First-principles data

We ran r2SCAN+rVV10 on Y6Ge2PTe3 [C2/m] and found that its heat of formation is -1.57 eV atom⁻¹.
We ran r2SCAN on RuTa14Ti [#65] and found that its m(Ti) is 0.52 Bohr magnetons.
We ran r2SCAN on La3Ir7Cu2 [R-3m] and found that its La 5d orbital occupancy per atom is 2.2, its DOS-weighted average of E − EF over occupied La 5d states is -3.09 eV, its La 4f orbital occupancy per atom is 0.3, its DOS-weighted average of E − EF over occupied La 4f states is -1.99 eV, its Ir 5d orbital occupancy per atom is 8.0 and its DOS-weighted average of E − EF over occupied Ir 5d states is -2.78 eV.
When CaYAuIn [P4mm] is calculated with r2SCAN, the resistivity–mean free path product along the worst axis is 23.3 ×10⁻¹⁶ Ω m².
When AsCo4Sb3 [#25] is calculated with r2SCAN, the ħω_p is 2.92 eV, the root-mean-square Fermi velocity is 3.29 ×10⁵ m/s, the ρλ is 20.5 ×10⁻¹⁶ Ω m², the ħω_p,min is 2.78 eV, the maximum Drude plasma frequency is 3.01 eV and the product of bulk resistivity and mean free path (ρ0λ) along the optimal axis is 18.4 ×10⁻¹⁶ Ω m².
When Cu5HfPd6 [#65] is calculated with r2SCAN, the computed band gap is 0.00 eV.
We ran r2SCAN on AuGeInSe3 [#63] and found that its energy above the hull (EAH) is 101 meV atom⁻¹, its cohesive energy (E_coh) is 3.21 eV atom⁻¹, its D_calc is 7.12 g/cm3 and its formation enthalpy with spin-orbit coupling is -0.325 eV atom⁻¹.
We ran r2SCAN+U on Cu2ZnIrO6 [P1] and found that its absolute value of the spin moment μS at the Cu site (SOC included) is 0.62 Bohr magnetons and its absolute value of the spin moment μS at the Ir site (SOC included) is 0.85 Bohr magnetons.
We ran r2SCAN on GaGd3S6 [#36] and found that its max. atomic-sphere spin moment ms is 6.97 Bohr magnetons, its average spin splitting in the highest 1 eV of occupied states is 0.009 eV, its average spin splitting in the lowest 1 eV of unoccupied states is 0.006 eV and its energy difference E_non-AM − EAM between the most stable non-altermagnetic and altermagnetic orders is 0.0 meV per magnetic atom.
When Cu5Pd3 [#65] is calculated with r2SCAN, the heat of formation is -0.10 eV atom⁻¹.
When AuNiPtZn3Zr3 [#174] is calculated with r2SCAN, the real part of the relative permittivity at 633 nm is 2.5 and the imaginary relative permittivity (2nk) at 633 nm is 32.
When As2BaMnO8 [#12] is calculated with r2SCAN+U, the compression modulus is 66 GPa.